Computed values

Formula, Symmetry, Method, Result
ZrTaV2Se6, P21/m, r2SCAN+rVV10, volumetric mass density 6.59 g/cm³; decomposition energy (negative if stable) 61 meV per atom; E_coh 5.18 eV atom⁻¹; electronic density of states at the Fermi level N(EF) 0.17 per eV per atom
Mn7C3, P63mc, DFT-r2SCAN, computed band gap 0.00 eV
Mn6Ga6AlSi5, P4mm, DFT-r2SCAN, shear modulus 115 GPa; Young's modulus (Y) 277 GPa
(10-13)-oriented GaSnSb surface, "P63/mmc, no. 194", r2SCAN+rVV10, electron work function 4.64 eV